Calculated properties

We ran TASK on an O vacancy with added N near the interface of amorphous SiO2 on amorphous InGaZnO4 (model 2) (1.3 Å into the amorphous InGaZnO4 from interface 2) (remark: one site in one model; a metastable level in HSE06; the glass itself may hold the carrier; includes a wider rearrangement of the stack; an unsure charge correction; the same calculation in HSE06 missed its lab check) and found that its +5/+4 trap level above the valence band edge of amorphous InGaZnO4 is 0.93 eV.